Simulation summary

Formula, Space group, Case, Method, Remark, Result, experimental value
disilicon dinitride oxide (Si2N2O), No. 36, "S atom occupying a N lattice site, 1/12 substitution", HSE06@PBE, -, calculated widest band gap in the vicinity of the Fermi level 3.105 eV; calculated energy gap between occupied and unoccupied states 2.016 eV; total spin magnetic moment of the cell 1 μ_B; largest local magnetic moment (spin contribution) 0.250 μ_B, -
Pt3 S1 Se7 Ti1, No. 6, "Br atom occupying a Se lattice site (site 6 of 7), Br doping level: 7.14%", DFT (LDA), doubtful, electronic DOS in a window of about ±0.4 eV centered on the Fermi energy 0.295 states/eV per atom, -
Cd3Zn2S4Se, Cm, -, DFT (PBE), -, a-axis length 7.065 angstrom; unit cell dimension b 4.079 angstrom; c lattice constant 17.06 angstrom, -
Zn4Si3GeN8, P1, -, DFT (LDA), -, cell volume per atom 10.3 Å³ per atom, -
Re1 S1 Te1, No. 160, "two-dimensional crystal, 3 layers thick", DFT (PBE), doubtful, work function φ 4.59 eV, -
RhAl, R-3m, -, rVV10, doubtful, electronic DOS in a window of about ±0.4 eV centered on the Fermi energy 0.312 states/eV per atom, -
S3 Se1 W2, No. 8, "two-dimensional crystal, number of layers: 1", DFT (LDA), doubtful, me* 0.43 m_0, -
Bi2 Li1 O7 Sc1, No. 5, -, DFT (PBE), -, a-axis length 7.298 angstrom; unit cell dimension b 7.895 angstrom; c lattice constant 5.436 angstrom; conventional unit cell angle β 101.3 degrees, -
Al2 As2 In3 P3(010), No. 8, film 4.1 angstroms in thickness, HSE06@PBE, -, E_vac − E_CBM 3.37 eV, -
Cl6 Cs1 Rb1 Sn1, No. 216, -, DFT (LDA), doubtful: it includes the strain energy of another functional's geometry, "energy of mixing ΔE_mix (reference states: Cs2SnCl6 and Rb2SnCl6, both in space group Fm-3m) 2.120 meV per atom", -
Co1 Ni3 Si8, No. 65, "Ge atom occupying a Si lattice site (next to 2 Co, 2 Ni and 6 Si), Ge doping level: 12.5%", DFT (r2SCAN), -, electronic DOS in a window of about ±0.4 eV centered on the Fermi energy 0.182 states/eV per atom, -
K3 O4 Sb1, No. 13, -, mBJ, -, calculated widest band gap in the vicinity of the Fermi level 4.125 eV; calculated energy gap between occupied and unoccupied states 4.125 eV, -
Ga7 Pt3, No. 229, "neutral vacancy on the Ga sublattice (7-fold site), supercell size: 40 atoms, chemical potential limit: Pt-rich", PET-OMAD-S (machine-learned potential), -, formation energy 0.80 eV, -
Ba1 O6 Sr1 Ti1 Zr1, No. 47, -, DFT (PBEsol), -, average distance from Sr to its 12 nearest neighbors 2.849 angstrom, -
Hf3 N4 V1, No. 12, -, DFT (r2SCAN), -, electronic DOS in a window of about ±0.4 eV centered on the Fermi energy 0.437 states/eV per atom, -
Hf2ZrS4Se2, C2/m, "neutral S-on-Se antisite, 27-atom cell", PBE0@PBE, -, calculated widest band gap in the vicinity of the Fermi level 2.152 eV; calculated energy gap between occupied and unoccupied states 2.152 eV, -
GeSiO4, C2, -, LAK, doubtful: it includes the strain energy of another functional's geometry, heat of formation -2.41 eV per atom, -
1T-tin diselenide, No. 164, "two-dimensional crystal, number of layers: 1", PBE+rVV10L, -, calculated direct band gap 1.110 eV, "bulk SnSe2 (CdI2 type (C6), P-3m1): smallest direct gap 1.62 eV (direct transition, optical absorption)"
Hf1 N5 Nb2 Ti2, No. 12, "neutral antisite Hf on the Nb sublattice, 30-atom simulation cell, with respect to the elemental phases", DFT (PBEsol), doubtful, formation energy -1.48 eV, -
Ge1 Mg2 O6 Si1, No. 9, -, DFT (LDA), -, calculated energy band gap 3.47 eV, -
Sc2AlInN4, Cm, -, DFT (PBE), doubtful: it includes the strain energy of another functional's geometry, heat of formation -1.07 eV per atom, -
Al4 Cu5 Ir1, No. 12, -, DFT (r2SCAN), -, electronic DOS in a window of about ±0.2 eV centered on the Fermi energy 0.339 states/eV per atom, -
Mg3STe2, P-3m1, "(11-20) surface, 10.0 Å film", WC, -, E_vac − E_CBM 4.31 eV, -
Cd1 S4 Zn3, No. 156, -, DFT (PBEsol), -, a-axis length 3.858 angstrom; c lattice constant 25.49 angstrom, -